Simulation summary

Q: What does RPBE give for Pd2GeSi (No. 26)?
A: The mean atomic volume is 16.3 Å3/atom.

Q: What does DFT-PBE give for an oxygen dopant on a carbon site (O_C) in WC-type TaC (No. 187) (1/18 substitution)?
A: The energy of substitution is -4.05 eV.

Q: What does DFT-PBE give for a zinc dopant on an indium site (Zn_In) (next to 3 As and 1 Sb) in CuPt-ordered In2AsSb (1/14 substitution) (remark: doubtful)?
A: The DOS near EF (about ±0.4 eV) is 0.141 states/eV per atom.

Q: What does rigid-ion Morse (force field) give for a (010)-oriented surface of SnGeO4 (No. 65) (6.6-Å-thick slab)?
A: The surface energy is 1.78 J/m^2.

Q: What does MACE-MPA-0 (machine-learned potential) give for a neutral vacant phosphorus site (Va_P) in Al3PAs2 (No. 9) (supercell size: 36 atoms, reference: pure elements)?
A: The E_f is 3.62 eV.

Task: estimate the DFT (LDA) result for a (10-10)-oriented surface of MoB2 (No. 194) (5.0-Å-thick slab).
Answer: calculated E_gap 0.00 eV
Measurements on bulk MoB2 (hexagonal, P6/mmm) find a band gap of 0 eV (metallic, no gap).

Q: What does DFT-PBE give for Ba2SeS3 (No. 1)?
A: The one-third of the trace of the high-frequency dielectric tensor is 5.678 and the n∞ (orientational average) is 2.383.

Task: estimate the rev-vdW-DF2 result for CsRbSnBr2Cl4 (No. 119) (remark: doubtful: it includes the strain energy of another functional's geometry).
Answer: mixing enthalpy with respect to F-43m CsRbSnBr6 and F-43m CsRbSnCl6 4.015 meV/atom

Q: What does DFT-PBEsol give for a copper dopant on a palladium site (Cu_Pd) in Lu2Pd2In (No. 127) (25% Cu doping)?
A: The DOS near EF (about ±0.4 eV) is 0.593 states/eV per atom.

Task: estimate the DFT-PBEsol result for a (10-10)-oriented surface of Li3LaBi2 (No. 164) (16.2-Å-thick slab) (remark: doubtful: the gap is so narrow that the bands may be crossed or inverted).
Answer: calculated smallest direct gap 0.175 eV

Q: What does DFT (LDA) give for a phosphorus dopant on a carbon site (P_C) in 211 MAX phase V2AlC (1/8 substitution) (remark: doubtful: it includes the strain energy of another functional's geometry)?
A: The energy of substitution is 1.95 eV.

Task: estimate the DFT (LDA) result for TaMoC2 (No. 187).
Answer: lattice parameter along the a axis 2.941 angstrom, lattice parameter c 5.654 angstrom, mass density 11.80 g/cm3, average nearest-neighbor distance ⟨dNN⟩ 2.191 angstrom and minimum atomic pair distance r_min 2.172 angstrom